First-principles data

Within DFT (r2SCAN), the (101) surface of PbThN [P4/nmm] is found to have a γ_surf of 0.87 J m⁻². Within DFT (r2SCAN), NdTaO4 [P2/c] (remark: 4f moments left out) is found to have a net magnetic moment μ of 0.00 Bohr magnetons per atom.